With r²SCAN, we obtain for lapieite (CuNiSbS<sub>3</sub>) an elastic tensor component C<sub>44</sub> of 20.7 GPa, an elastic tensor component C<sub>55</sub> of 33.3 GPa and an elastic tensor component C<sub>66</sub> of 33.4 GPa.